Crystal & Case & Theory & Remark & Result \\
\hline
free-standing (100) slab of monoclinic (P21/c) Hf$_{0.5}$Zr$_{0.5}$O$_{2}$ with 6 cation layers & alternating Hf/Zr layers, coverage of 1 HCl per 27 Å² surface cell on each side & r2SCAN+rVV10 & not checked against measurements; sensitive to the arrangement of H & ECoN in cation layer 1 (numbered from the side with the higher vacuum level) 5.8; ECoN in cation layer 2 (numbered from the side with the higher vacuum level) 6.7; ECoN in cation layer 3 (numbered from the side with the higher vacuum level) 6.8; ECoN in cation layer 4 (numbered from the side with the higher vacuum level) 6.8; ECoN in cation layer 5 (numbered from the side with the higher vacuum level) 6.7; ECoN in cation layer 6 (numbered from the side with the higher vacuum level) 5.9 \\
a free-standing (101) film of 10 cation layers cut from polar orthorhombic (Pca21) HfO2 & polar axis c, bare & r2SCAN+rVV10 & not checked against measurements; it may have no barrier to the lower form; only metastable & effective coordination number in cation layer 1, counted from the positively polarized surface 4.6; effective coordination number in cation layer 2, counted from the positively polarized surface 6.6; effective coordination number in cation layer 3, counted from the positively polarized surface 6.7; effective coordination number in cation layer 4, counted from the positively polarized surface 6.7; effective coordination number in cation layer 5, counted from the positively polarized surface 6.6; effective coordination number in cation layer 6, counted from the positively polarized surface 6.5 \\
freestanding (101)-oriented tetragonal ZrO$_{2}$ (P42/nmc) thin film with a thickness of 5 cation layers & -3% biaxially strained bare slab, indexed to a 3.6 × 3.6 × 5.2 Å cell & r2SCAN+rVV10 & not checked against measurements & ECoN in cation layer 1 from the surface (mean of both sides) 6.5; ECoN in cation layer 2 from the surface (mean of both sides) 7.2; ECoN in cation layer 3 from the surface (mean of both sides) 7.0 \\